Simulation summary

formula & space group & method & net magnetic moment μ [μB per atom] \\
\hline
hexagonal CuNi$_{2}$LiB$_{2}$ & P6$_{2}$22 & DFT-PBEsol & 0.00 \\
alpha-PbO2-type SnO$_{2}$ & #60 & DFT-PBE & 0.00 \\